PET-MAD-S 1.6 (machine-learned potential) run on YSc2N3 (space group P-3m1) (remark: without LO-TO splitting) finished: ω_max(Γ) = 635 1/cm
GGA-PBE run on gallium arsenide, (110) slab, thickness t = 10.2 Å finished: mean NN distance = 2.474 Å, z_max − z_min of the slab's atomic positions = 8.605 Å, closest atom–atom distance = 2.455 Å
LAK run on orthorhombic AlGa2AsSb2 (space group Imm2), (010) slab, thickness t = 8.6 Å finished: CBM depth below vacuum = 3.80 eV
MACE-MPA-0 (machine-learned potential) run on thenardite (Na2SO4) (space group Fddd) finished: heat of formation = -1.97 eV per atom; vs measured: formation enthalpy = -1387.1 kJ/mol (298.15 K)
GGA-PBEsol run on Nb (space group Im-3m), V substituting for Nb, 1 in 32 finished: near-Fermi-level density of states (DOS, window half-width ≈ 0.4 eV) = 1.401 states/eV per atom
GGA-PBE run on orthorhombic WTaO4 (space group Cmmm), (100) slab, thickness t = 7.0 Å (remark: doubtful: it includes the strain energy of another functional's geometry) finished: surface formation energy = 1.37 J m⁻²
r²SCAN run on tetragonal Ti8N5 (space group P-4m2), neutral point defect V_N (site 3 of 4), Ti-rich limit, 26-atom supercell finished: formation energy = 0.22 eV
GGA-PBE run on rutile hafnia (space group P42/mnm), (001) slab, thickness t = 4.9 Å finished: surface formation energy = 2.19 J m⁻²
r²SCAN run on CuSe2 (space group Pnnm), (100) surface, 12.7 Å film (remark: doubtful: it includes the strain energy of another functional's geometry) finished: surface formation energy = 0.48 J m⁻²
DFT-LDA run on ordered Mg0.25Zn0.75O, (010)-oriented film, approximately 8 Å in thickness, {110}-oriented with respect to the parent tetragonal axes finished: CBM depth below vacuum = 6.06 eV
GGA-PBEsol run on 1T-rhodium ditelluride (space group P-3m1), (10-10) slab, thickness t = 10.2 Å finished: mean NN distance = 2.571 Å, z_max − z_min of the slab's atomic positions = 8.509 Å, closest atom–atom distance = 2.533 Å
PW91 run on rhombohedral gallium(III) sulfide (space group R-3c), (11-20) slab, thickness t = 9.3 Å finished: CBM depth below vacuum = 5.72 eV